First-principles data

Compound, System, Method, Result
metathesis reaction RhF6 + TiCl4 → RhClF5 + TiCl3F in the gas phase, -, ωB97X-D3(BJ), Rh-Cl distance (new bond in the first product) 2.37 Å; Rh-Cl Mayer bond order (new bond in the first product) 0.64; Hirshfeld charge on the Rh in the first product 0.86 e; Ti-F distance (new bond in the second product) 1.73 Å; Ti-F Mayer bond order (new bond in the second product) 1.03; Hirshfeld charge on the Ti in the second product 0.52 e
transition state for the gas-phase protolysis reaction RhCl3 + HBr → RhBrCl2 + HCl, singlet path, ωB97X-D3(BJ), Rh-Cl distance (breaking bond) 2.24 Å; Rh-Cl Mayer bond order (breaking bond) 0.78; H-Br distance (breaking bond) 1.99 Å; H-Br Mayer bond order (breaking bond) 0.24; Rh-Br distance (forming bond) 2.46 Å; Rh-Br Mayer bond order (forming bond) 0.76